BaSrAu₄Ag₂Zn₄ [C2/m]; DFT-PBEsol; electronic DOS in a window of about ±0.4 eV centered on the Fermi energy 0.364 states/eV per atom
AlB2-type zirconium diboride; DFT-r2SCAN; electronic DOS in a window of about ±0.4 eV centered on the Fermi energy 0.100 states/eV per atom; Drude plasma energy ħω_p averaged over directions 4.554 eV; in-plane Drude plasma frequency 4.618 eV; free-carrier plasma energy in the c direction 4.425 eV; directionally averaged resistivity–mean free path product 22.75 10⁻¹⁶ Ω m²; in-plane ρλ product 22.15 10⁻¹⁶ Ω m²